Simulation summary

HfVNi$_4$ (space group Pmmn, no. 59) was studied in PET-OMat-S (machine-learned potential) (remark: without LO-TO splitting), where its highest optical phonon frequency at Γ equals 281 1/cm.